Calculated properties

Compound  Case  Theory  Remark  Activation barrier relative to the adsorbed reactants [eV]  ETS (relative to separated reactants) [eV]  Reverse barrier from the adsorbed products [eV]  Largest forward energy span between any two states of the reaction profile, including desorption [eV]
SiO₂ (amorphous) with 2.1 × 10¹⁴ OSiMe3/cm² and 2.1 × 10¹⁴ OH/cm²  etch step (*O)3Si(OSi(CH3)3) + H2O(g) → (*O)3Si(OH) + Si(CH3)3(OH)(g) (H2O replacing OSi(CH3)3), at the Si that starts bonded to O at 1.59, O at 1.61, O at 1.65 and O at 1.65 Å, whose 1.59 Å bond breaks, 1.45 nm² cell  r2SCAN+rVV10  this method missed its lab check on barriers; one patch of a glass that a learned potential made; one site of one small amorphous model  1.24  0.83  1.10  1.24